amorphous SiO2 film surface with an areal OH density of 4.1/nm², reaction O-[C3H9Si]* + Hf(OiPr)4 → O-Hf(OiPr)3* + [C3H9Si]OiPr (Hf(OiPr)4 = tetraisopropoxohafnium) at a full inhibitor layer of (dimethylamino)trimethylsilane (bound by SiMe3(NMe2) + H* → SiC3H9* + C2H7N; 2.8 per nm²), 1.45 nm² cell | rev-vdW-DF2//r2SCAN+rVV10 (remark: not checked against measurements; one patch of a glass that a learned potential made; the slab has a lower form) | reaction energy from the separated reactants to the adsorbed products -0.55 eV
reaction Mo(CH3)Cp2Cl* + H* → MoCp2Cl* + CH4* on Mo(110) | r2SCAN+rVV10//rev-vdW-DF2 (remark: this method puts whole depositions too far uphill) | energy change of the surface reaction, each species adsorbed on its own 0.57 eV
NH2/NH-terminated amorphous Si3N4 (4.3 NH2/nm², 4.3 NH/nm²), reaction N-H* + SiH2I2 → N-SiH2I* + HI, 1.16 nm² cell | rev-vdW-DF2//r2SCAN+rVV10 (remark: not checked against measurements; its edge-sharing tetrahedra may be unusually reactive; one patch of a glass that a learned potential made; the slab has a lower form) | ΔEr for non-interacting reactants going to non-interacting products -0.25 eV
*CH3 → *CH2 + *H on the Ni/Si-terminated NiSi(111) facet | optB88-vdW//rev-vdW-DF2 (remark: not checked against measurements) | energy change of the surface reaction, each species adsorbed on its own 0.18 eV
decomposition of adsorbed Mo(NH)I3 to adsorbed MoI3 and NH over the Mo/N-terminated (001) surface of β-Mo2N | RPBE//rev-vdW-DF2 (remark: this method puts whole depositions too far uphill; the program warned about an electronic state) | energy change of the surface reaction, each species adsorbed on its own 0.65 eV
clean Ru(0001) surface, reaction Ru(cymene)(chd) → C16H21Ru* + H* (by C-H scission; Ru(cymene)(chd) = (1,3-cyclohexadiene)(p-cymene)ruthenium) at a full inhibitor layer of butanethiol (bound by BuSH → C4H9S* + ½ H2; 5.7 per nm²), less one molecule per cell,, 1.57 nm² cell | rev-vdW-DF2//r2SCAN+rVV10 (remark: not checked against measurements) | reaction energy from the separated reactants to the adsorbed products 0.26 eV
pristine TiN(100), reaction [CH3O]* + Ru(EtCp)(dmpd) → dmpd* + [CH3O]Ru(EtCp) (Ru(EtCp)(dmpd) = (2,4-dimethylpentadienyl)(ethylcyclopentadienyl)ruthenium) at a full inhibitor layer of trimethoxy(propyl)silane (bound by Si(nPr)(OMe)3 → SiC5H13O2* + CH3O*; 1.7 per nm²), less one molecule per cell,, 1.78 nm² cell | optB88-vdW//r2SCAN+rVV10 (remark: not checked against measurements) | ΔEr for non-interacting reactants going to non-interacting products 1.76 eV
otherwise hydrogen-passivated GaN(0001) with an in-plane strain of +3.0%, reaction CH3* + H* → CH4(g) (recombinative desorption) at two neighbouring top atoms (Ga-CH3 and Ga-H), H on three top atoms in four, 1.11 nm² cell | rev-vdW-DF2//r2SCAN+rVV10 (remark: not checked against measurements) | reaction energy with products at infinite separation 1.74 eV | reaction energy to the adsorbed products, before desorption 1.53 eV | E_des (product) 0.21 eV
elementary step Al(C2H5)2(CH3O)* + * → Al(C2H5)2* + CH3O* on Al-terminated Al3Ta(110) | r2SCAN+rVV10//rev-vdW-DF2 (remark: this method puts whole depositions too far uphill) | energy change of the surface reaction, each species adsorbed on its own 0.68 eV
elementary step star-C4(ads) → CCC(ads) + C(ads) on Rh(211), star-C4: three bare carbon atoms around a fourth | r2SCAN+rVV10//rev-vdW-DF2 (remark: not checked against measurements; the slab's lower magnetic state isn't used) | energy change of the surface reaction, each species adsorbed on its own -1.38 eV
amorphous HfO2 film surface with an areal OH density of 6.7/nm², reaction [C6H6N]* + HfI4 → I* + [C6H6N]HfI3 at a full inhibitor layer of aniline (bound by aniline + OH* → C6H6N* + H2O; 4.2 per nm²), less one molecule per cell,, 1.19 nm² cell | rev-vdW-DF2//r2SCAN+rVV10 (remark: not checked against measurements; one patch of a glass that a learned potential made) | ΔEr for non-interacting reactants going to non-interacting products 0.14 eV
carbon-depositing step CNH2* → NH2* + C* on mixed aluminum/iridium-terminated IrAl(110) | r2SCAN+rVV10//rev-vdW-DF2 (remark: not checked against measurements) | energy change of the surface reaction, each species adsorbed on its own 0.88 eV